DFT results

According to r2SCAN+D3(BJ), neutral Ca on the Sn site (Ca_Sn) in Ca3 Se4 Sn1 (space group Pmmm) (32-site supercell, all Δμ = 0 relative to the elemental phases) (remark: doubtful: it includes the strain energy of another functional's geometry) has a defect formation energy of -3.93 eV.
According to DFT (PBE), neutral Ti on the Sc site (Ti_Sc) in N4 Sc3 Ti1 (space group Pm-3m) (32-site supercell, all Δμ = 0 relative to the elemental phases) has a defect formation energy of 0.32 eV.
At the PBE+D3(BJ) level, a neutral Se-site vacancy (V_Se) (site 1 of 3) in nevskite (BiSe) (space group P-3m1) (supercell of 36 atoms, under selenium-rich conditions) shows a defect formation energy of 1.91 eV.
At the SevenNet-0 (machine-learned potential) level, a neutral N-site vacancy (V_N) in Mo1 N1 Ti1 (space group P3m1) (27-site supercell, all Δμ = 0 relative to the elemental phases) shows a defect formation energy of 2.66 eV.
According to DFT (PBEsol), a neutral N interstitial in GaAl3N4 (space group Pm) (32-atom cell, from the pure elements) has a defect formation energy of 4.35 eV.
At the DFT (r2SCAN) level, a neutral Ga-site vacancy (V_Ga) (site 1 of 2) in Ga2 Ge2 Sc1 Zr1 (space group Amm2) (36-site supercell, all Δμ = 0 relative to the elemental phases) shows a defect formation energy of 0.80 eV.
At the MACE-MPA-0 (machine-learned potential) level, a neutral Ga-on-Al antisite (site 1 of 3) in Ti6GaAl5 (space group C2/m) (36-atom cell, from the pure elements) shows a defect formation energy of -0.14 eV.
According to DFT (r2SCAN), neutral Ge on the Mo site (Ge_Mo) in Ge1 Mo1 Si1 (space group I4mm) (27-site supercell, all Δμ = 0 relative to the elemental phases) (remark: doubtful: it includes the strain energy of another functional's geometry) has a defect formation energy of 5.24 eV.
At the revPBE level, a neutral Sb-site vacancy (V_Sb) in Al2 As1 Sb1 (space group P3m1) (36-site supercell, all Δμ = 0 relative to the elemental phases) (remark: doubtful: it includes the strain energy of another functional's geometry) shows a defect formation energy of 2.46 eV.
At the DFT (PBE) level, a neutral S-site vacancy (V_S) (site 1 of 4) in Ge3 S8 Si1 (space group C2) (24-site supercell, all Δμ = 0 relative to the elemental phases) shows a defect formation energy of 1.26 eV.
At the DFT (r2SCAN) level, a neutral Ag vacancy in AgCuAl2 (space group P2/m) (32-atom cell, from the pure elements) shows a defect formation energy of 0.60 eV.
At the MACE-MPA-0 (machine-learned potential) level, a neutral N-site vacancy (v_N) (next to 3 Ti and 3 V) in C1 N2 Ti2 V1 (space group P3m1) (24-site supercell, all Δμ = 0 relative to the elemental phases) shows a defect formation energy of 2.05 eV.